{"formula": "IrNi2Pt", "sg": "R-3m", "xc": "DFT-r2SCAN", "density of states at the Fermi level [per eV per atom]": 0.77}
{"formula": "IrNi2Sc5", "sg": "I4/mcm", "xc": "DFT-r2SCAN", "density of states at the Fermi level [per eV per atom]": 0.93}
{"formula": "Sc2Cr4Ga3C3", "sg": "C2/c", "xc": "DFT-r2SCAN", "density of states at the Fermi level [per eV per atom]": 0.34}
{"formula": "Pu2ClF6", "sg": "Immm", "xc": "r²SCAN+U", "density of states at the Fermi level [per eV per atom]": 0.67}
{"formula": "LaPtAl11", "sg": "C2/m", "xc": "DFT-r2SCAN", "density of states at the Fermi level [per eV per atom]": 0.41}
{"formula": "Hf4N2Si", "sg": "Cmcm", "xc": "DFT-r2SCAN", "density of states at the Fermi level [per eV per atom]": 0.38}
{"formula": "BaYTe2", "sg": "R-3m", "xc": "r²SCAN+rVV10", "density of states at the Fermi level [per eV per atom]": 0.45}
{"formula": "CeHf3N4", "sg": "R-3m", "xc": "DFT-r2SCAN", "density of states at the Fermi level [per eV per atom]": 0.39}
{"formula": "Mn2NRh", "sg": "R-3m", "xc": "DFT-r2SCAN", "density of states at the Fermi level [per eV per atom]": 0.51}
{"formula": "C2GeNb4Zn", "sg": "P-6m2", "xc": "DFT-r2SCAN", "density of states at the Fermi level [per eV per atom]": 0.44}
{"formula": "Fe9NbTa2", "sg": "R-3m", "xc": "DFT-r2SCAN", "density of states at the Fermi level [per eV per atom]": 0.70}
{"formula": "Ga4Ge2Sc3", "sg": "P-62m", "xc": "DFT-r2SCAN", "density of states at the Fermi level [per eV per atom]": 0.39}
{"formula": "Au2SbSc", "sg": "P4/mmm", "xc": "DFT-r2SCAN", "density of states at the Fermi level [per eV per atom]": 0.41}
{"formula": "CuIrPdTi", "sg": "F-43m", "xc": "DFT-r2SCAN", "density of states at the Fermi level [per eV per atom]": 0.26}
{"formula": "Au2Ga2LaZn", "sg": "P-3m1", "xc": "DFT-r2SCAN", "density of states at the Fermi level [per eV per atom]": 0.45}
{"formula": "In3PdSr", "sg": "I4mm", "xc": "DFT-r2SCAN", "density of states at the Fermi level [per eV per atom]": 0.43}
{"formula": "BiSe4Sr2", "sg": "Pbam", "xc": "r²SCAN+rVV10", "density of states at the Fermi level [per eV per atom]": 0.59}
{"formula": "Bi3La2Y", "sg": "P-3m1", "xc": "r²SCAN+rVV10", "density of states at the Fermi level [per eV per atom]": 0.099}
{"formula": "Ni2Pt3Rh", "sg": "P4/mmm", "xc": "DFT-r2SCAN", "density of states at the Fermi level [per eV per atom]": 0.99}
{"formula": "KEu2Cl6", "sg": "P-31m", "xc": "r²SCAN+rVV10", "density of states at the Fermi level [per eV per atom]": 1.04}
{"formula": "ZrAuGe", "sg": "Pnma", "xc": "DFT-r2SCAN", "density of states at the Fermi level [per eV per atom]": 0.40}
{"formula": "ordered Hf0.25Zr0.75Ru", "sg": "R-3m", "xc": "DFT-r2SCAN", "density of states at the Fermi level [per eV per atom]": 0.22}
{"formula": "AgBi2O8Pu", "sg": "C2/m", "xc": "DFT-r2SCAN", "density of states at the Fermi level [per eV per atom]": 0.067}
{"formula": "Ca2LaIr", "sg": "Pnma", "xc": "DFT-r2SCAN", "density of states at the Fermi level [per eV per atom]": 0.59}